DFT results

DFT-PBEsol run on UHg2 (P6/mmm), (11-20) surface, 7.6 Å film finished: vacuum work function = 3.99 eV
TM run on BaCa3Ge2 (Pmc21), (010) face, thickness t = 9.0 Å finished: ionization potential (IP) = 2.78 eV
DFT-PBEsol run on NaCaCrH6 (F-43m), neutral Ca-site vacancy, 36-atom simulation cell, with respect to the elemental phases finished: energy of formation = 5.53 eV
DFT-HSE06 run on Ba3Sr2Nb4O15 (P3m1) finished: theoretical bandgap energy = 4.21 eV